* amorphous As50Sb10Te40: r2SCAN with HSE06's shift (remark: a learned potential made the glass; this method failed a lab check: Tauc gap, between like materials) theoretical Tauc gap 0.667 eV
* a-Ga18Sb32Te50: r2SCAN with HSE06's shift (remark: a learned potential made the glass) refractive index at 1550 nm 4.506
* amorphous Hf62La38 oxide: r2SCAN meta-GGA (remark: a learned potential made the glass) static dielectric constant 22.1
* a-As46Se54: r2SCAN meta-GGA (remark: a learned potential made the glass) static dielectric constant 11.0
* amorphous Fe66Ta19Si15: r2SCAN meta-GGA (remark: a learned potential made the glass) density 9.660 g/cm³, mean coordination 12.5, mean bond length 2.649 Å, formation energy -0.0322 eV/atom
* a-Ge16Se84: r2SCAN with HSE06's shift (remark: a learned potential made the glass) refractive index at 1550 nm 2.533
* a-Hf0.52Nb0.28Ba0.2O1.94: r2SCAN meta-GGA (remark: a learned potential made the glass) static dielectric constant 17.3
* a-SiYOxNy (Si:Y = 76:24, O:N = 92:8): r2SCAN meta-GGA (remark: a learned potential made the glass) static dielectric constant 7.59
* a-Sb40Se45Te15: r2SCAN with HSE06's shift (remark: a learned potential made the glass; this method failed a lab check: Tauc gap, between like materials) theoretical Tauc gap 1.03 eV
* a-Ge35Sb15Se50: r2SCAN+rVV10 (remark: a learned potential made the glass) density 4.965 g/cm³, Young's modulus 27.1 GPa, mean coordination 2.89, mean bond length 2.534 Å, formation energy -0.117 eV/atom
* a-Si0.58Al0.2Mg0.14B0.08O1.72: r2SCAN meta-GGA (remark: a learned potential made the glass) static dielectric constant 5.67
* amorphous Fe45Co28B15Zr12: r2SCAN meta-GGA (remark: a learned potential made the glass) density 7.568 g/cm³, mean coordination 12.2, mean bond length 2.563 Å, formation energy -0.0365 eV/atom
* amorphous Si67B19Al8Ca6 oxide: r2SCAN with HSE06's shift (remark: a learned potential made the glass) theoretical Tauc gap 7.26 eV, refractive index at 633 nm 1.506
* a-Ge30Se25Te45: r2SCAN meta-GGA (remark: a learned potential made the glass) static dielectric constant 18.2
* a-Ge30P10Se17Te43: r2SCAN with HSE06's shift (remark: a learned potential made the glass; this method failed a lab check: Tauc gap, between like materials) theoretical Tauc gap 0.649 eV
* amorphous La50Hf38Bi12 oxide: r2SCAN with HSE06's shift (remark: a learned potential made the glass) theoretical Tauc gap 4.19 eV, refractive index at 633 nm 2.114
* a-SiBOxNy (Si:B = 72:28, O:N = 64:36): r2SCAN+rVV10 (remark: a learned potential made the glass) density 2.432 g/cm³, Young's modulus 111 GPa, mean coordination of the cations 3.70, mean bond length 1.616 Å, formation energy -2.10 eV/atom
* a-Ge50Sb9Sn9Te32: r2SCAN with HSE06's shift (remark: a learned potential made the glass) refractive index at 1550 nm 4.999
* a-Zr0.62Ta0.38O2.19: r2SCAN with HSE06's shift (remark: a learned potential made the glass) theoretical Tauc gap 4.76 eV, refractive index at 633 nm 2.187
* a-S35Sb29Se36: r2SCAN+rVV10 (remark: a learned potential made the glass) density 4.323 g/cm³, Young's modulus 18.7 GPa, mean bond length 2.497 Å, formation energy -0.101 eV/atom
* a-Zn0.78W0.17Ge0.05O1.39: r2SCAN meta-GGA (remark: a learned potential made the glass) static dielectric constant 13.3
* a-Si0.57Al0.27Y0.16O1.785: r2SCAN meta-GGA (remark: a learned potential made the glass) static dielectric constant 7.01
* a-La0.5Zr0.31Hf0.19O1.75: r2SCAN+rVV10 (remark: a learned potential made the glass) density 6.565 g/cm³, Young's modulus 110 GPa, mean coordination of the cations 6.58, mean bond length 2.307 Å, formation energy -3.74 eV/atom
* amorphous Si86Al14 oxynitride with 86% N: r2SCAN meta-GGA (remark: a learned potential made the glass) static dielectric constant 8.11